formula	space group	case	functional	calculated maximum bandgap in the neighbourhood of the Fermi energy [eV]	calculated E_LUMO − E_HOMO [eV]	experiment
trirutile-type MgBi2O6	-	substitutional Sb on the Bi site, sublattice concentration 1/8	HISS+SOC	2.540	2.540	undoped MgBi2O6 (P42/mnm): optical gap 1.61 eV (diffuse reflectance)
GaAl6N3P4	R3m, no. 160	-	HSE06	0.206	0.206	-
Al6P2As3Sb	P3m1	Ge substituting for As (site 3 of 3), 1 in 9	PBEsol	0.546	0.000	-
InGeO3	P-31m, no. 162	substitutional Pb on the Ge site, sublattice concentration 1/6	PBEsol+D3	0.883	0.883	-